DFT results

| Crystal | Case | Functional | Remark | Result |
|---|---|---|---|---|
| w-CoO(0001) with a bridging OH density of 5.7 × 10¹⁴ cm⁻² (Co native oxide model) | reaction O-[C3H9Si]* + Hf(NMe2)4 → O-Hf(NMe2)3* + [C3H9Si]NMe2 (Hf(NMe2)4 = tetrakis(dimethylamido)hafnium) at a full inhibitor layer of (dimethylamino)trimethylsilane (bound by SiMe3(NMe2) + H* → SiC3H9* + C2H7N; 2.8 per nm²), 1.40 nm² supercell | HSE06-D3(BJ)//r2SCAN+rVV10 | not checked against measurements; other bonds change too | reaction energy from the separated reactants to the separated products 0.09 eV |
| native tungsten oxide, modeled as amorphous WO3 with 4.1 OH groups per nm², relative to amorphous SiO2 with 4.1 OH groups per nm² | initial uptake of (2,4-dimethylpentadienyl)(ethylcyclopentadienyl)ruthenium with no inhibitor, precursor pressure of 10 Pa | transition-state theory on r2SCAN+rVV10 (no better than guessing on published processes) | this method missed its lab check on sticking probabilities; first steps on ideal surfaces, not a film's selectivity; one patch of a glass that a learned potential made; the limits are for a further step that takes 1 s or no time; the slab has a lower form; this approach missed its lab check on selectivity; uptake on SiO2 is rough | lower limit of log10 of the uptake rate on oxidised W over that on SiO2 at 150 °C -1.3; log10 of the oxidized-W/SiO2 uptake rate ratio, upper limit, at 150 °C 6.4 |
| bare Ru(0001) | bis(cyclopentadienyl)dimethylhafnium adsorbed on a full inhibitor layer of butanal (bound by butanal → C4H7O* + ½ H2; 3.8 per nm²), 1.57 nm² cell | r2SCAN+rVV10 | not checked against measurements | energy change on adsorption of the intact molecule (negative if bound) -0.72 eV |
| Cu(111) (clean surface) | reaction Ru(chd)(CO)3 → Ru(CO)3* + chd* (Ru(chd)(CO)3 = tricarbonyl(1,3-cyclohexadiene)ruthenium) at a full inhibitor layer of pyridine (bound by pyridine → C5H4N* + ½ H2; 4.7 per nm²), 1.48 nm² supercell | rev-vdW-DF2//r2SCAN+rVV10 | not checked against measurements; a surface atom is drawn up, over an unknown barrier; from a constrained structure, not a true saddle | ETS relative to the separated reactants 3.10 eV; activation energy from the adsorbed state 3.46 eV; change in transition-state energy on inhibition, inhibited minus uninhibited, most favourable site on each surface 3.61 eV |
| model ruthenium native oxide, disordered RuO2 on Ru(0001), OH density 3.8 per nm² | reaction Ru(EtCp)2 → C14H17Ru* + H* (by C-H scission; Ru(EtCp)2 = bis(ethylcyclopentadienyl)ruthenium) at a full inhibitor layer of acetylacetone (enol) (bound by Hacac + OH* → C5H7O2* + H2O; 2.5 per nm²), less one molecule per cell,, surface cell area 1.57 nm², p = 10 Pa | transition-state theory on r2SCAN+rVV10 | not checked against measurements; one patch of a glass that a learned potential made; the product can fall back, so it assumes a further step that takes 1 s; with estimated vibrations | base-10 logarithm of the per-site net rate in s⁻¹ at 150 °C, assuming no competing reactions -9.2; base-10 logarithm of the per-site net rate in s⁻¹ at 250 °C, assuming no competing reactions -10.0; base-10 logarithm of the per-site net rate in s⁻¹ at 350 °C, assuming no competing reactions -10.7 |
| amorphous Si2N2O slab bearing NH2 (1.7 nm⁻²), OH (3.4 nm⁻²) and NH (3.4 nm⁻²) | reaction N-H* + RuCp2 → N-Ru(C5H5)* + CpH (RuCp2 = bis(cyclopentadienyl)ruthenium), 1.18 nm² supercell | ωB97M-V//r2SCAN+rVV10 | r2SCAN+rVV10 missed its lab check on barriers; its edge-sharing tetrahedra may be unusually reactive; one patch of a glass that a learned potential made; the slab has a lower form | activation energy from the adsorbed state 2.83 eV; ETS relative to the separated reactants 1.96 eV |
| amorphous Al2O3 with 7.2 OH/nm² | reaction C10H23Si* + H2 → C10H24Si + H* at a full inhibitor layer of (dimethylamino)dimethyl(octyl)silane (bound by SiMe2(nOct)(NMe2) + H* → SiC10H23* + C2H7N; 2.7 per nm²), 1.11 nm² supercell | r2SCAN+rVV10 | crowded by its periodic images; one patch of a glass that a learned potential made; the slab has a lower form | dTS(Si–H) of the bond formed in the reaction 1.75 Å; dTS(H–O) of the bond formed in the reaction 1.10 Å; transition-state distance of the cleaved H-H bond 1.16 Å; Si–O separation at the saddle point for the bond that breaks 1.82 Å; lower bound on the imaginary frequency of the transition state 814 1/cm |
| bare W(110) | reaction C2H5S* → C2H5* + S* at a full inhibitor layer of diethyl disulfide (bound by Et2S2 → 2 C2H5S*; 2.7 per nm²), 1.48 nm² cell | r2SCAN+rVV10 | this method missed its lab check on layers' densities and losses; the products may lie far above their lowest places | reaction energy with products adsorbed -0.80 eV |
| amorphous HfO2 with 6.7 OH/nm² | reaction O-[C3H9Si]* + Y(MeCp)3 → O-Y(MeCp)2* + [C3H9Si]MeCp (Y(MeCp)3 = tris(methylcyclopentadienyl)yttrium) at a full inhibitor layer of (dimethylamino)trimethylsilane (bound by SiMe3(NMe2) + H* → SiC3H9* + C2H7N; 2.5 per nm²), less one molecule per cell,, 1.19 nm² supercell | ωB97M-V//r2SCAN+rVV10 | not checked against measurements; a higher saddle may lie on the way; a spectator ligand has slipped on or left its metal; one patch of a glass that a learned potential made | ETS relative to the separated reactants 2.38 eV; activation energy from the adsorbed state 3.68 eV |
| a-Si3N4 surface bearing 4.3 NH2 groups and 4.3 NH groups per nm² | reaction N-H* + Hf(NMe2)4 → N-Hf(NMe2)3* + HNMe2 (Hf(NMe2)4 = tetrakis(dimethylamido)hafnium) at a full inhibitor layer of phenol (bound by phenol → C6H5O* + H*; 1.7 per nm²), surface cell area 1.16 nm², p = 10 Pa | transition-state theory on r2SCAN+rVV10 | not checked against measurements; its edge-sharing tetrahedra may be unusually reactive; one patch of a glass that a learned potential made; the slab has a lower form; with estimated vibrations | base-10 logarithm of the per-site net rate in s⁻¹ at 150 °C, assuming no competing reactions -1.4; base-10 logarithm of the per-site net rate in s⁻¹ at 250 °C, assuming no competing reactions -2.1; base-10 logarithm of the per-site net rate in s⁻¹ at 350 °C, assuming no competing reactions -2.5 |
| methylated amorphous SiO2 as a model for SiOCH, with 2.8 Si–CH3 nm⁻² and 1.4 OH nm⁻² | bis(1-dimethylamino-2-propoxo)copper adsorbed, 1.45 nm² supercell | transition-state theory on rev-vdW-DF2//r2SCAN+rVV10 | not checked against measurements; one patch of a glass that a learned potential made; the slab may have a lower form | Arrhenius activation energy for molecular desorption (250 °C) 1.21 eV; log10[k_des,mol (s⁻¹)] at 150 °C 4.7; log10[k_des,mol (s⁻¹)] at 250 °C 7.4; log10[k_des,mol (s⁻¹)] at 350 °C 9.3; log10[k_des,mol (s⁻¹)] at 450 °C 10.6 |
| amorphous MoO3 with 4.1 OH per nm² (a model of molybdenum's native oxide), carrying the product of Ru(PhEt)(Et-chd) → Ru(PhEt)* + Et-chd | reaction Ru(PhEt)* + H2 → Ru(H2)* + PhEt, surface cell area 1.46 nm², p = 10 Pa | transition-state theory on r2SCAN+rVV10 | not checked against measurements; a lower path may exist; a structure isn't fully relaxed; from a constrained structure, not a true saddle; includes a rearrangement of the surface; its electronic state is in doubt; one patch of a glass that a learned potential made; the precursor's own reaction is doubtful; with estimated vibrations | base-10 logarithm of the per-site net rate in s⁻¹ at 150 °C, assuming no competing reactions -6.4; base-10 logarithm of the per-site net rate in s⁻¹ at 250 °C, assuming no competing reactions -3.8; base-10 logarithm of the per-site net rate in s⁻¹ at 350 °C, assuming no competing reactions -2.4; base-10 logarithm of the per-site net rate in s⁻¹ at 450 °C, assuming no competing reactions -1.5 |
| Mo(110) (clean surface) | reaction MoF6 → MoF5* + F* at a full inhibitor layer of 3-hexyne (bound by hexyne → C6H9* + ½ H2; 3.3 per nm²), surface cell area 1.54 nm², p = 10 Pa | transition-state theory on r2SCAN+rVV10 | not checked against measurements; from a constrained structure, not a true saddle; the rate leaves out the wait in a deeper state, so may be far too fast; the top may be a constrained point on the way into the layer; with estimated vibrations | log10 kr (reverse reaction, kr in s⁻¹) at 400 °C 0.1 |
| Ir(111) (clean surface) | reaction Ru(EtCp)2 → Ru(EtCp)* + EtCp* (Ru(EtCp)2 = bis(ethylcyclopentadienyl)ruthenium), surface cell area 1.02 nm², p = 10 Pa | transition-state theory on r2SCAN+rVV10 | this method missed its lab check on sticking probabilities; a higher saddle may lie on the way; crowded by its periodic images; the adsorbed molecule has a nearly broken bond | base-10 logarithm of the per-site net rate in s⁻¹ at 150 °C, assuming no competing reactions 4.2; base-10 logarithm of the per-site net rate in s⁻¹ at 250 °C, assuming no competing reactions 4.1; base-10 logarithm of the per-site net rate in s⁻¹ at 350 °C, assuming no competing reactions 3.9; base-10 logarithm of the per-site net rate in s⁻¹ at 450 °C, assuming no competing reactions 3.7 |
| Cl-passivated Si(100)-2×1 with each dimer atom bonded to one Cl | reaction Cl* + MoOCl4 → MoOCl5* (bound by one of its O in the place of that Cl), surface cell area 1.18 nm², p = 10 Pa | transition-state theory on HSE06-D3(BJ)//r2SCAN+rVV10 | r2SCAN+rVV10 missed its lab check on sticking probabilities; the product can fall back, so it assumes a further step that takes 1 s; with estimated vibrations | base-10 logarithm of the per-site net rate in s⁻¹ at 150 °C, assuming no competing reactions -14.7; base-10 logarithm of the per-site net rate in s⁻¹ at 250 °C, assuming no competing reactions -14.3; base-10 logarithm of the per-site net rate in s⁻¹ at 350 °C, assuming no competing reactions -14.0; base-10 logarithm of the per-site net rate in s⁻¹ at 450 °C, assuming no competing reactions -13.8 |
| bare cubic TaN(100), distorted | tetrakis(dimethylamido)hafnium adsorbed on a full inhibitor layer of bis(dimethylamino)dimethylsilane (bound by SiMe2(NMe2)2 → SiC4H12N* + C2H6N*; 1.3 per nm²), 1.54 nm² supercell | optB88-vdW//r2SCAN+rVV10 | not checked against measurements; its electronic state is in doubt; the ideal slab's distortion is peculiar to this cell | energy change on adsorption of the intact molecule (negative if bound) -1.04 eV |